Calculated properties

PBEsol run on Sn₃Cu₂In in No. 187 finished: calculated band gap = 0.0 eV
LDA run on ordered InP₀.₄Sb₀.₆ in No. 119 finished: calculated band gap = 0.0 eV
PBEsol run on WRh₂Al in No. 123 finished: calculated band gap = 0.0 eV
HSE06 run on rock-salt TaC in Fm-3m, -1.5% biaxial strain in the (110) plane finished: calculated band gap = 0.0 eV
r2SCAN run on AlBP2 in R3m finished: calculated band gap = 0.9 eV
HSE06 run on GaAlB₂As₄ in No. 38 finished: calculated band gap = 1.3 eV
PBEsol run on HfRu2Si in Fm-3m finished: calculated band gap = 0.2 eV
HSEsol+SOC run on Hf₂ZrRh in No. 123, +1.6% strain along [110], no Poisson relaxation finished: calculated band gap = 0.0 eV
TASK run on Tl3InP2Bi2 in C2 finished: calculated band gap = 0.0 eV
r2SCAN run on Na2CdS2 in P3m1 finished: calculated band gap = 1.5 eV
HSE06 run on Sc₂InYN₄ in No. 10 finished: calculated band gap = 1.9 eV
PBEsol+SOC run on MoAu₃ in No. 194 finished: calculated band gap = 0.0 eV
PBEsol run on BeZn2CdSe4 in P-42m finished: calculated band gap = 1.4 eV
HSEsol+SOC run on VRu₃ in No. 194 finished: calculated band gap = 0.0 eV
r2SCAN+D3(BJ)-ATM run on MgHfAu2Si2 in P-6m2 finished: calculated band gap = 0.0 eV
HSE06 run on boron nitride in No. 42 finished: calculated band gap = 4.7 eV [lab value: BN (hexagonal (α-BN), P63/mmc): band gap 6.0 eV (approximate)]